| Crystal | Symmetry | Case | Functional | Remark | Result |
|---|---|---|---|---|---|
| alpha-quartz silica | - | C dopant on a Si site adjacent to a Hf dopant on a Si site | r²SCAN | C_Si–Hf_Si(-2) can rearrange into a lower defect; C_Si–Hf_Si(-2) has rearranged away from the named sites; the host may rearrange around C_Si–Hf_Si(-2); C_Si–Hf_Si can rearrange into a lower defect; some electrons of C_Si(-2) may be the host's own; the host may rearrange around C_Si(-2) | binding energy E_b for C(Si) (q = -2) + Hf(Si) (q = 0) ⇌ (C(Si)–Hf(Si)) (q = -2) (positive = bound) 2.31 eV |
| (0 0 1)-oriented Cs2AgCl3 surface | Pnma | outermost layer Cs, subsurface Cl, from the bulk band edges | r2SCAN+rVV10 | - | EA 1.07 eV |